DFT results

With rev-vdW-DF2, we obtain for the elementary step Ru(CO)5* + O* ⟶ Ru(CO)4* + CO2* on O-precovered Ru(0001) at 5.0 O per nm² (in-plane cell area 1.59 nm²) (remark: this method missed its lab check on clean surfaces' barriers; the barrier may be far too high, as the path may not begin at the reactant's lowest pose; the clean surface was searched harder than the layer; the clean surface's cell may differ in width; the clean surface's value is doubtful) a TS energy shift, covered minus clean surface, gas-referenced of 2.26 eV.
Calculations on H loss from adsorbed HCOOH to give COOH* and H* on Rh(111) after preadsorption of 1.9 C5H5 per nm² (in-plane cell area 1.57 nm²) with rev-vdW-DF2 (remark: this method missed its lab check on clean surfaces' barriers; the clean surface's cell may differ in width; the clean surface's value is doubtful) yield a TS energy shift, covered minus clean surface, gas-referenced of 0.03 eV.
Calculations on CH3CH(CH3)OH* → CH3CH(CH3)O* + H* on Ir(111) at an hfac precoverage of 1.9 nm⁻² (1.61 nm² cell, hfac: hexafluoroacetylacetonate) with r2SCAN+rVV10//rev-vdW-DF2 (remark: the same calculation in rev-vdW-DF2 missed its lab check on clean surfaces' barriers; the clean surface's cell may differ in width) yield a TS energy shift, covered minus clean surface, gas-referenced of -0.01 eV.
With optB88-vdW//rev-vdW-DF2, we obtain for the reaction SiH3Cl* → SiH3* + Cl* on Si-terminated CoSi2(111) precovered with 2.7 Me-amd per nm² (1.49 nm² cell, Me-amd: N,N'-dimethylacetamidinate) (remark: the same calculation in rev-vdW-DF2 missed its lab check on clean surfaces' barriers; the layer has a lower arrangement that the search missed; the saddle is mainly another motion than the bond's breaking; the clean surface's cell may differ in width; it binds differently on the clean surface) a TS energy shift, covered minus clean surface, gas-referenced of -0.36 eV.
With rev-vdW-DF2, we obtain for the reaction MoO2(acac)2* → MoO(acac)2* + O* on Mo(110) precovered with 4.6 NH per nm² (1.75 nm² cell, acac: acetylacetonate) (remark: this method missed its lab check on clean surfaces' barriers; the barrier may be too high, as the path starts above the reactants' lowest state; the layer rearranges into a higher form than its reference, and a lower one may exist; it binds differently on the clean surface) a TS energy shift, covered minus clean surface, gas-referenced of 0.89 eV.
Calculations on Ni(CH2CHCH2)2* → Ni(CH2CHCH2)* + CH2CHCH2* over NiSi(111) terminated by Ni and Si, Cl precoverage 5.2 nm⁻² (in-plane cell area 1.16 nm²) with rev-vdW-DF2 (remark: this method missed its lab check on clean surfaces' barriers; the layer rearranges into a higher form than its reference, and a lower one may exist; the search may have missed a lower arrangement of the layer; it binds differently on the clean surface) yield a TS energy shift, covered minus clean surface, gas-referenced of 1.08 eV.
With rev-vdW-DF2, we obtain for the reaction H2* → 2 H* on Al-terminated Al3Ti(110) precovered with 21.4 H per nm² (in-plane cell area 1.4 nm²) (remark: this method missed its lab check on clean surfaces' barriers; the barrier may be too high, as the path starts above the reactants' lowest state; the layer rearranges into a higher form than its reference, and a lower one may exist; DFT didn't follow the whole path; the clean surface's value is doubtful; it binds differently on the clean surface) a TS energy shift, covered minus clean surface, gas-referenced of 1.04 eV.